First-principles data

r²SCAN+rVV10 run on perovskite (SrTiO3)_4 containing 1 substitutional Si at Ti positions, equilibrium P4/m lattice, pseudocubic axes a, b, c from shortest to longest (remark: not checked against measurements) finished: a-axis lattice constant = 3.831 angstrom, lattice parameter b = 3.831 angstrom, cell parameter along the c axis = 3.843 angstrom, volume per formula unit = 56.40 Å³, average M–X–M angle between connected octahedra = 176.6 degrees
DFT (LDA) run on zincblende AlN with 25% In cation substitution, fully relaxed, single Al36In12N48 SQS (remark: not checked against measurements) finished: a-axis lattice constant = 4.486 angstrom
DFT-PBEsol run on layered hexagonal (held flat) AlN with Nd on 8.33% of the cation sites, stress-free, one quasi-random Al44Nd4N48 cell (remark: not checked against measurements) finished: a-axis lattice constant = 3.372 angstrom, unit-cell edge c = 4.296 angstrom
DFT-r2SCAN run on held-flat layered hexagonal AlN with 12.5% O substituting on the anion sublattice and 4.17% charge-compensating vacancies on the cation sublattice, Al46N42O6 supercell, zero stress (remark: not checked against measurements) finished: a-axis lattice constant = 3.293 angstrom, unit-cell edge c = 4.118 angstrom
DFT-PBEsol run on polar o-Hf0.5Zr0.5O2 with 6.25% of the cations replaced by Ni and 3.12% of the O sites left vacant as compensation, fully relaxed, single Hf15Zr15Ni2O62 SQS (remark: not checked against measurements) finished: a-axis lattice constant = 5.220 angstrom, lattice constant b = 5.031 angstrom, unit-cell edge c = 5.068 angstrom
DFT (LDA) run on LaYbO3 perovskite, Pnma, stress-free, axes a_pc ≤ b_pc ≤ c_pc (remark: this method missed its lab check) finished: a-axis lattice constant = 4.118 angstrom, lattice parameter b = 4.122 angstrom, cell parameter along the c axis = 4.122 angstrom, volume per formula unit = 69.94 Å³
DFT (LDA) run on rock salt GaN with Mg on 12.5% of the cation sites and Hf on 12.5% of the cation sites, stress-free, one quasi-random Ga36Mg6Hf6N48 cell (remark: not checked against measurements) finished: a-axis lattice constant = 4.249 angstrom
DFT-PBEsol run on anatase TiO2 with 1 Al for Ti and 1 Ta for Ti in 8 formula units, lowest arrangement found, stress-free, space group P-42m, the ideal anatase cell's axes a ≤ b (remark: not checked against measurements) finished: a-axis lattice constant = 3.766 angstrom, lattice parameter b = 3.766 angstrom, cell parameter along the c axis = 9.596 angstrom, volume per formula unit = 34.03 Å³